First-principles data

According to DFT (r2SCAN), the (101) surface of V-W-Sn compound VWSn (I4/mmm) (d_slab = 9.4 Å) has a γ_surf of 2.15 J/m². At the MACE-MPA-0 (machine-learned potential) level, the (11-20) surface of cesium chromium selenide (CsCrSe2) (R-3m) (d_slab = 3.9 Å) shows a γ_surf of 0.11 J/m². At the HISS level, the (11-20) surface of ytterbium platinum boride (YbPt2B) (P6222) (d_slab = 8.9 Å) (remark: doubtful: it includes the strain energy of another functional's geometry) shows a γ_surf of 1.57 J/m². According to r2SCAN+SOC, the (100) surface of La-Bi compound LaBi3 (I4/mmm) (d_slab = 11.8 Å) (remark: doubtful: it includes the strain energy of another functional's geometry) has a γ_surf of 0.51 J/m². According to DFT (r2SCAN), the (100) surface of La-Ag-Ga-Al compound LaAgGa2Al (I-4m2) (d_slab = 6.4 Å) has a γ_surf of 1.28 J/m². At the HISS+SOC level, the (110) surface of tantalum niobium silicide (TaNbSi) (Fmmm) (d_slab = 8.8 Å) (remark: doubtful: it includes the strain energy of another functional's geometry) shows a γ_surf of 2.84 J/m². At the PET-OMat-S (machine-learned potential) level, the (110) surface of Rh3Cu4 (I4/mmm) (3.8 Å film) shows a γ_surf of 1.96 J/m². At the PET-OMat-S (machine-learned potential) level, the (100) surface of CaPd2InGa (P4/nmm) (6.5 Å film) shows a γ_surf of 0.80 J/m². According to DFT (r2SCAN), the (100) surface of barium cobalt silicide (BaCoSi2) (Pmmn) (d_slab = 9.7 Å) has a γ_surf of 1.09 J/m². According to hybrid DFT (HSE06), the (010) surface of Sr-Ga compound Sr3Ga4 (Immm) (d_slab = 4.7 Å) (remark: doubtful: it includes the strain energy of another functional's geometry) has a γ_surf of 0.67 J/m². At the DFT (r2SCAN) level, the (110) ordered K0.2Na0.8I surface (I4/mmm) (d_slab = 9.8 Å) shows a γ_surf of 0.11 J/m². According to DFT (r2SCAN), the (010) ordered ZnS0.4Se0.2Te0.4 surface (Cm) (d_slab = 4.0 Å) has a γ_surf of 0.29 J/m².